Simulation summary

Formula & Space group & Method & Volume per atom [Å³/atom] \\
\hline
tetragonal Au2PdIn & I4/mmm & MS1 & 17.1 \\